Relaxed structures from a DFT study of the aqueous cleavage of the Si-Si bond of SiF3-SiH2F (a cluster model of silicon) by F⁻; 3 further explicit waters

They can include metastable forms and fragments. Learned potentials proposed many of the starting structures.

The reactants' complex (5 F, 8 H, 3 O and 2 Si atoms, charge -1, singlet), relaxed in B3LYP-D4 in a continuum of water:
18
pbc="F F F"
F -2.094 1.577 -0.631
Si -0.921 0.775 0.118
F 0.425 1.358 -0.523
F -1.08 -0.728 -0.41
Si -1.03 0.985 2.432
F -2.322 1.961 2.717
F 1.195 -1.053 -2.999
O 2.31 -1.651 -0.771
O 0.959 -0.528 1.673
O -0.833 0.357 -3.604
H 0.124 1.711 2.988
H -1.359 -0.286 3.099
H 1.843 -1.394 -1.623
H 1.8 -1.239 -0.053
H 1.772 -0.151 2.046
H 0.857 -1.389 2.111
H -0.044 -0.217 -3.344
H -1.602 -0.091 -3.226

The products' complex (5 F, 8 H, 3 O and 2 Si atoms, charge -1, singlet), relaxed in B3LYP-D4 in a continuum of water:
18
pbc="F F F"
F 1.051 1.889 -0.416
Si -0.331 2.004 0.479
F 0.417 3.169 1.443
F -1.058 0.9 -0.622
Si 2.367 -0.457 -0.949
F 3.177 -1.851 -1.259
F -1.432 3.121 0.003
O -1.612 -1.513 1.633
O -0.581 1.032 1.779
O -1.47 -1.745 -1.115
H 1.522 -0.23 -2.135
H 3.413 0.568 -0.771
H -1.604 -1.739 0.673
H -2.544 -1.563 1.895
H -0.998 0.147 1.64
H 1.596 -0.725 0.279
H -0.692 -2.209 -1.458
H -1.22 -0.798 -1.098

An intermediate (5 F, 8 H, 3 O and 2 Si atoms, charge -1, singlet), relaxed in B3LYP-D4 in a continuum of water:
18
pbc="F F F"
F -1.065 -0.319 -1.774
Si -1.769 -0.358 -0.289
F -3.382 -0.043 -0.361
F -2.07 -2.031 -0.471
Si -0.658 -0.645 1.746
F -1.732 0.042 2.84
F -1.483 1.371 -0.161
O 2.4 0.204 -1.128
O 0.922 2.476 -0.756
O 1.05 -1.684 0.28
H 0.545 0.183 1.985
H -0.549 -2.012 2.3
H 2.407 0.039 -2.083
H 1.889 1.045 -1.018
H 0.037 2.129 -0.507
H 1.226 2.97 0.021
H 0.699 -2.342 -0.338
H 1.533 -1.024 -0.284

An intermediate (5 F, 8 H, 3 O and 2 Si atoms, charge -1, singlet), relaxed in B3LYP-D4 in a continuum of water:
18
pbc="F F F"
F 0.889 1.643 2.306
Si -0.269 1.314 1.085
F -1.582 1.545 2.128
F -0.236 2.939 0.629
Si -0.007 -0.979 1.648
F -1.087 -2.003 0.91
F -1.319 0.99 -0.256
O 1.313 -0.854 -1.86
O -1.373 -0.817 -2.267
O 1.276 1.164 -0.186
H 1.319 -1.594 1.336
H -0.235 -1.238 3.102
H -1.466 -0.189 -1.518
H -1.863 -1.608 -1.997
H 1.3 0.383 -0.827
H 1.603 -1.678 -1.44
H 1.385 1.967 -0.722
H 0.353 -0.985 -2.07

An intermediate (5 F, 8 H, 3 O and 2 Si atoms, charge -1, singlet), relaxed in B3LYP-D4 in a continuum of water:
18
pbc="F F F"
F -2.125 -2.947 -1.211
Si -1.385 -2.468 0.159
F 0.02 -3.259 -0.292
F -1.537 -3.438 1.46
Si 1.98 2.556 -0.377
F 0.394 3.06 0.139
F -2.746 -1.606 0.621
O 1.874 -0.693 -0.301
O -1.457 1.24 0.856
O -0.495 -1.022 0.218
H 2.784 3.505 0.505
H 2.053 3.41 -1.64
H 0.571 -0.916 -0.032
H 2.088 -1.019 -1.192
H -0.815 1.938 0.589
H 1.995 0.33 -0.347
H -2.275 1.442 0.375
H -0.924 -0.114 0.469

A reactant or product on its own (4 F, 2 H and 2 Si atoms, singlet), relaxed in B3LYP-D4 in a continuum of water:
8
pbc="F F F"
F 0.903 0.732 1.938
Si 1.133 0.135 0.444
Si -1.011 -0.146 -0.468
F -1.952 -1.078 0.429
F -0.972 -0.822 -1.917
F -1.81 1.228 -0.644
H 1.898 1.122 -0.343
H 1.81 -1.171 0.56
